Computed values

baddeleyite-type hafnium dioxide, Ta substitutional on Hf complexed with a La substitutional on Hf (TaHf–LaHf), charge -1, spin 1/2, about C1 symmetry, nucleus: Hf with 7 O at 2.05 to 2.23 Å, 3.39 Å from the atom with the most spin; HSE06 (remark: hardly checked against measurements for such a metal; the isotropic part lacks core polarization); hafnium-177 hyperfine interaction tensor eigenvalue closest to zero 20.7 MHz; intermediate-magnitude principal value of the ¹⁷⁷Hf hyperfine tensor 21.6 MHz; largest-magnitude principal value of the ¹⁷⁷Hf hyperfine tensor 22.2 MHz